Simulation summary

## InSc2Se (space group P63/mmc)
GGA-PBEsol results
stiffness matrix element C33: 124.8 GPa
stiffness matrix element C44: 61.26 GPa
Voigt-Reuss-Hill Poisson ratio ν_VRH: 0.269
longitudinal wave velocity of the polycrystalline aggregate: 4.914 km s⁻¹
polycrystalline transverse sound velocity: 2.762 km s⁻¹
Debye temperature ΘD from the average sound velocity: 327.7 K

## AlTe2Y6 (space group P-62m)
GGA-PBEsol results
stiffness matrix element C33: 71.22 GPa
stiffness matrix element C44: 44.44 GPa
Voigt-Reuss-Hill Poisson ratio ν_VRH: 0.289
longitudinal wave velocity of the polycrystalline aggregate: 4.188 km s⁻¹
polycrystalline transverse sound velocity: 2.282 km s⁻¹
Debye temperature ΘD from the average sound velocity: 252.7 K

## Au2PtSc4Zn (space group R-3m)
GGA-PBEsol results
stiffness matrix element C33: 190.4 GPa
stiffness matrix element C44: 34.60 GPa
Voigt-Reuss-Hill Poisson ratio ν_VRH: 0.338
longitudinal wave velocity of the polycrystalline aggregate: 4.223 km s⁻¹
polycrystalline transverse sound velocity: 2.089 km s⁻¹
Debye temperature ΘD from the average sound velocity: 264.9 K

## CaB2C2 (space group I4/mcm)
r²SCAN results
stiffness matrix element C33: 151.9 GPa
stiffness matrix element C44: 60.04 GPa
Voigt-Reuss-Hill Poisson ratio ν_VRH: 0.209
longitudinal wave velocity of the polycrystalline aggregate: 10.20 km s⁻¹
polycrystalline transverse sound velocity: 6.184 km s⁻¹
Debye temperature ΘD from the average sound velocity: 926.0 K

## CoGa3La3Sn2 (space group P-62m)
GGA-PBEsol results
stiffness matrix element C33: 126.7 GPa
stiffness matrix element C44: 60.36 GPa
Voigt-Reuss-Hill Poisson ratio ν_VRH: 0.273
longitudinal wave velocity of the polycrystalline aggregate: 4.009 km s⁻¹
polycrystalline transverse sound velocity: 2.241 km s⁻¹
Debye temperature ΘD from the average sound velocity: 259.8 K

## AlGaIn4Sb6 (space group P3m1)
GGA-PBEsol results
stiffness matrix element C33: 84.34 GPa
stiffness matrix element C44: 20.10 GPa
Voigt-Reuss-Hill Poisson ratio ν_VRH: 0.287
HV (empirical estimate): 3.375 GPa

## Al2CuIr2NiZr2 (space group P-4m2)
HSEsol results
stiffness matrix element C33: 221.0 GPa
stiffness matrix element C44: 65.13 GPa
Voigt-Reuss-Hill Poisson ratio ν_VRH: 0.408

## In3LaY2 (space group P4/mmm)
GGA-PBEsol results
stiffness matrix element C33: 77.82 GPa
stiffness matrix element C44: 49.33 GPa
Voigt-Reuss-Hill Poisson ratio ν_VRH: 0.311

## Ag4AlMg3 (space group I4/mmm)
HSE results
stiffness matrix element C33: 98.09 GPa
stiffness matrix element C44: 57.94 GPa
Voigt-Reuss-Hill Poisson ratio ν_VRH: 0.272

## CCrMoN (space group P-3m1)
GGA-PBEsol results
stiffness matrix element C33: 866.8 GPa
stiffness matrix element C44: 285.6 GPa
Voigt-Reuss-Hill Poisson ratio ν_VRH: 0.213
longitudinal wave velocity of the polycrystalline aggregate: 9.485 km s⁻¹
polycrystalline transverse sound velocity: 5.726 km s⁻¹
Debye temperature ΘD from the average sound velocity: 907.2 K

## C4GaTi8 (space group I4/m)
GGA-PBEsol results
stiffness matrix element C33: 341.9 GPa
stiffness matrix element C44: 104.7 GPa
Voigt-Reuss-Hill Poisson ratio ν_VRH: 0.304

## F6SrZn2 (space group P-31m)
GGA-PBEsol results
stiffness matrix element C33: 84.17 GPa
stiffness matrix element C44: 36.36 GPa
Voigt-Reuss-Hill Poisson ratio ν_VRH: 0.342
longitudinal wave velocity of the polycrystalline aggregate: 4.963 km s⁻¹
polycrystalline transverse sound velocity: 2.433 km s⁻¹
Debye temperature ΘD from the average sound velocity: 336.8 K

## MoRu4Ti5 (space group P4/mmm)
GGA-PBEsol results
stiffness matrix element C33: 398.2 GPa
stiffness matrix element C44: 82.85 GPa
Voigt-Reuss-Hill Poisson ratio ν_VRH: 0.308
longitudinal wave velocity of the polycrystalline aggregate: 6.423 km s⁻¹
polycrystalline transverse sound velocity: 3.382 km s⁻¹
Debye temperature ΘD from the average sound velocity: 463.1 K

## CaIrRuSi2 (space group I-4m2)
GGA-PBEsol results
stiffness matrix element C33: 198.7 GPa
stiffness matrix element C44: 72.18 GPa
Voigt-Reuss-Hill Poisson ratio ν_VRH: 0.259
longitudinal wave velocity of the polycrystalline aggregate: 5.659 km s⁻¹
polycrystalline transverse sound velocity: 3.226 km s⁻¹
Debye temperature ΘD from the average sound velocity: 419.1 K

## Hf4Se (space group I-42d)
GGA-PBEsol results
stiffness matrix element C33: 225.0 GPa
stiffness matrix element C44: 43.19 GPa
Voigt-Reuss-Hill Poisson ratio ν_VRH: 0.311
longitudinal wave velocity of the polycrystalline aggregate: 3.906 km s⁻¹
polycrystalline transverse sound velocity: 2.047 km s⁻¹
Debye temperature ΘD from the average sound velocity: 248.6 K

## Ag4CaGa2Zn (space group R-3m)
GGA-PBEsol results
stiffness matrix element C33: 70.41 GPa
stiffness matrix element C44: 15.00 GPa
Voigt-Reuss-Hill Poisson ratio ν_VRH: 0.365
longitudinal wave velocity of the polycrystalline aggregate: 3.529 km s⁻¹
polycrystalline transverse sound velocity: 1.628 km s⁻¹
Debye temperature ΘD from the average sound velocity: 207.1 K

## N4TaW3 (space group P-6m2)
GGA-PBEsol results
stiffness matrix element C33: 753.3 GPa
stiffness matrix element C44: 142.4 GPa
Voigt-Reuss-Hill Poisson ratio ν_VRH: 0.294
longitudinal wave velocity of the polycrystalline aggregate: 6.330 km s⁻¹
polycrystalline transverse sound velocity: 3.418 km s⁻¹
Debye temperature ΘD from the average sound velocity: 523.7 K

## Pt3VZn2 (space group P4/mmm)
GGA-PBEsol results
stiffness matrix element C33: 286.0 GPa
stiffness matrix element C44: 98.43 GPa
Voigt-Reuss-Hill Poisson ratio ν_VRH: 0.316
longitudinal wave velocity of the polycrystalline aggregate: 4.726 km s⁻¹
polycrystalline transverse sound velocity: 2.452 km s⁻¹
Debye temperature ΘD from the average sound velocity: 339.6 K

## CHf2 (space group P-3m1)
GGA-PBEsol results
stiffness matrix element C33: 273.3 GPa
stiffness matrix element C44: 32.48 GPa
Voigt-Reuss-Hill Poisson ratio ν_VRH: 0.290
longitudinal wave velocity of the polycrystalline aggregate: 4.294 km s⁻¹
polycrystalline transverse sound velocity: 2.335 km s⁻¹
Debye temperature ΘD from the average sound velocity: 307.3 K

## AsSc2Se (space group P63/mmc)
HSE results
stiffness matrix element C33: 170.6 GPa
stiffness matrix element C44: 73.69 GPa
Voigt-Reuss-Hill Poisson ratio ν_VRH: 0.226

## PdZn8 (space group I4/mmm)
GGA-PBEsol results
stiffness matrix element C33: 141.5 GPa
stiffness matrix element C44: 33.05 GPa
Voigt-Reuss-Hill Poisson ratio ν_VRH: 0.372
longitudinal wave velocity of the polycrystalline aggregate: 4.221 km s⁻¹
polycrystalline transverse sound velocity: 1.903 km s⁻¹
Debye temperature ΘD from the average sound velocity: 266.9 K

## Au4La (space group I4/mmm)
HSE results
stiffness matrix element C33: 139.6 GPa
stiffness matrix element C44: 12.50 GPa
Voigt-Reuss-Hill Poisson ratio ν_VRH: 0.416
longitudinal wave velocity of the polycrystalline aggregate: 2.958 km s⁻¹
polycrystalline transverse sound velocity: 1.121 km s⁻¹
Debye temperature ΘD from the average sound velocity: 135.5 K

## Ti3WRu4 (space group R-3m)
GGA-PBEsol results
stiffness matrix element C33: 388.0 GPa
stiffness matrix element C44: 72.71 GPa
Voigt-Reuss-Hill Poisson ratio ν_VRH: 0.359
longitudinal wave velocity of the polycrystalline aggregate: 5.809 km s⁻¹
polycrystalline transverse sound velocity: 2.725 km s⁻¹
Debye temperature ΘD from the average sound velocity: 376.6 K

## CN3Nb2V2 (space group P3m1)
GGA-PBEsol results
stiffness matrix element C33: 677.9 GPa
stiffness matrix element C44: 154.0 GPa
Voigt-Reuss-Hill Poisson ratio ν_VRH: 0.264
longitudinal wave velocity of the polycrystalline aggregate: 8.799 km s⁻¹
polycrystalline transverse sound velocity: 4.984 km s⁻¹
Debye temperature ΘD from the average sound velocity: 778.1 K

## Cs2InBr5 (space group I4mm)
GGA-PBEsol results
stiffness matrix element C33: 14.13 GPa
stiffness matrix element C44: 3.62 GPa
ω_max(Γ) of the simulation cell: 212.8 cm⁻¹
Voigt-Reuss-Hill Poisson ratio ν_VRH: 0.343
longitudinal wave velocity of the polycrystalline aggregate: 1.909 km s⁻¹
polycrystalline transverse sound velocity: 0.933 km s⁻¹

## CoGeTi (space group P63mc)
GGA-PBEsol results
stiffness matrix element C33: 186.6 GPa
stiffness matrix element C44: 71.06 GPa
Voigt-Reuss-Hill Poisson ratio ν_VRH: 0.326
longitudinal wave velocity of the polycrystalline aggregate: 5.894 km s⁻¹
polycrystalline transverse sound velocity: 2.998 km s⁻¹
Debye temperature ΘD from the average sound velocity: 419.6 K

## ordered Ta0.6Nb0.4N (space group P-6m2)
GGA-PBEsol results
stiffness matrix element C33: 838.2 GPa
stiffness matrix element C44: 247.0 GPa
Voigt-Reuss-Hill Poisson ratio ν_VRH: 0.218

## CoSiSr (space group P4/nmm)
GGA-PBEsol results
stiffness matrix element C33: 37.81 GPa
stiffness matrix element C44: 21.75 GPa
Voigt-Reuss-Hill Poisson ratio ν_VRH: 0.197
longitudinal wave velocity of the polycrystalline aggregate: 4.331 km s⁻¹
polycrystalline transverse sound velocity: 2.662 km s⁻¹
Debye temperature ΘD from the average sound velocity: 312.6 K

## MoV8 (space group I4/mmm)
GGA-PBEsol results
stiffness matrix element C33: 327.7 GPa
stiffness matrix element C44: 26.22 GPa
Voigt-Reuss-Hill Poisson ratio ν_VRH: 0.398
longitudinal wave velocity of the polycrystalline aggregate: 6.141 km s⁻¹
polycrystalline transverse sound velocity: 2.530 km s⁻¹
Debye temperature ΘD from the average sound velocity: 360.9 K

## In6LaNi4 (space group I-42m)
GGA-PBEsol results
stiffness matrix element C33: 181.4 GPa
stiffness matrix element C44: 54.43 GPa
Voigt-Reuss-Hill Poisson ratio ν_VRH: 0.263
longitudinal wave velocity of the polycrystalline aggregate: 4.517 km s⁻¹
polycrystalline transverse sound velocity: 2.562 km s⁻¹
Debye temperature ΘD from the average sound velocity: 317.1 K

## MoNbW4 (space group P3m1)
GGA-PBEsol results
stiffness matrix element C33: 456.7 GPa
stiffness matrix element C44: 146.7 GPa
Voigt-Reuss-Hill Poisson ratio ν_VRH: 0.301
longitudinal wave velocity of the polycrystalline aggregate: 5.409 km s⁻¹
polycrystalline transverse sound velocity: 2.888 km s⁻¹
Debye temperature ΘD from the average sound velocity: 382.3 K

## Ni2Si6Ti (space group P-3m1)
GGA-PBEsol results
stiffness matrix element C33: 277.9 GPa
stiffness matrix element C44: 87.11 GPa
Voigt-Reuss-Hill Poisson ratio ν_VRH: 0.292
longitudinal wave velocity of the polycrystalline aggregate: 7.398 km s⁻¹
polycrystalline transverse sound velocity: 4.008 km s⁻¹
Debye temperature ΘD from the average sound velocity: 552.8 K